optB88-vdW//rev-vdW-DF2 gives Rh(acac)(CO)2 adsorbed on Rh(111) precovered with 6.4 CH3 per nm² (1.57 nm² cell, acac: acetylacetonate) (remark: the same calculation in rev-vdW-DF2 missed its lab check on clean surfaces) a binding energy to the surface (negative if bound) of -2.80 eV and a change in adsorption energy relative to the clean surface (positive = weaker binding) of 0.47 eV.
RPBE//rev-vdW-DF2 gives CH$_{3}$ on δ-Ni$_{2}$Si(100), Ni-terminated, in the b < a < c axis setting (remark: the same calculation in rev-vdW-DF2 missed its lab check) a binding energy to the surface (negative if bound) of -1.64 eV and a formation energy ΔE$_{f}$ with respect to gaseous CH$_{4}$ and H$_{2}$ of 0.73 eV.
r2SCAN+rVV10 predicts that O2 adsorbed on aminated monoclinic HfO2(001), with 3.8 bridging NH2 and 3.8 bridging OH per nm² (coverage 0.95 per nm², intact) (remark: not checked against measurements; the surface is metastable, as it has a lower form) has a ΔE$_{ads}$ (negative means binding) of -0.21 eV.
rev-vdW-DF2//r2SCAN+rVV10 gives tBuNH2 adsorbed on β-Si3N4(0001) with 6.0 NH2 and 6.0 NH per nm² (molecularly adsorbed at 0.67 per nm²) (remark: not checked against measurements) a ΔE$_{ads}$ (negative means binding) of -0.43 eV.
ωB97M-V//r2SCAN+rVV10 gives SiH(NMe2)3 adsorbed on Ge(100)-(2×1), with one H on each dimer atom (coverage 0.78 per nm², intact) (remark: not checked against measurements) a ΔE$_{ads}$ (negative means binding) of -0.76 eV.
HSE06-D3//r2SCAN+rVV10 gives Ta(NtBu)(NEt2)3 adsorbed on Si(100)-(2×1), with one Cl on each dimer atom (molecularly adsorbed at 0.42 per nm²) (remark: not checked against measurements; the gap nearly closes, so it's sensitive to the cell and method) a ΔE$_{ads}$ (negative means binding) of -0.79 eV.
RPBE-D3//r2SCAN+rVV10 gives CF$_{3}$COOH precursor or reactant on an unpassivated α-MoO$_{3}$(010) surface (molecularly adsorbed at 0.77 per nm²) (remark: not checked against measurements) a ΔE$_{ads}$ (negative means binding) of -0.30 eV.
ωB97M-V//r2SCAN+rVV10 predicts that the HfF$_{4}$ molecule adsorbed on an amorphous Si$_{2}$N$_{2}$O surface bearing 1.7 NH$_{2}$, 3.4 OH and 3.4 NH per square nanometer (molecularly adsorbed at 0.85 per nm²) (remark: not checked against measurements; one small patch, and a learned potential made the glass; the surface is metastable, as it has a lower form) has a ΔE$_{ads}$ (negative means binding) of -1.92 eV.